| crystal | symmetry | system | functional | remark | result |
|---|---|---|---|---|---|
| monoclinic HfO2 | P21/c | Hg on Hf's site, charge -3, spin 1/2, about C1 symmetry, nucleus: O with 3 Hf at 2.03 to 2.15 Å, 2.55 Å from the atom with the most spin | r2SCAN on HSE06 geometries | this charge is never the stable one | ¹⁷O quadrupole coupling constant -0.90 MHz; net spin within the atom's Voronoi cell 0.055 electrons |
| alpha-Al₂O₃ | R-3c, rhombohedral | La_Al-Si_Al pair, charge 0, spin 1/2, about C1 symmetry, nucleus: O with 1 Si at 1.72 Å and 3 Al at 1.92 to 2.09 Å, 1.72 Å from the atom with the most spin | r2SCAN on HSE06 geometries | this charge is never the stable one; the sign means little, as η is near 1 | ¹⁷O quadrupole coupling constant 2.99 MHz |